Simulation summary

rVV10 run on Mn2SSe2, isolated sheet, bilayer, one layer rotated by 180°, Se directly above Se finished: work function = 5.4 eV
HSE06+D3(BJ) run on Ni3GeTe2, isolated sheet, double layer, interlayer rotation 180°, Te at the Ge top site finished: work function = 4.5 eV